TiTaN2 (space group P-6), -1.5% biaxial strain in the (0001) plane | GGA-PBEsol | near-Fermi-level density of states (DOS, window half-width ≈ 0.4 eV): 0.332 states/eV per atom | energy relative to the unstrained structure: 9.822 meV/atom | avg. in-plane stress (+ = tension): -9.847 GPa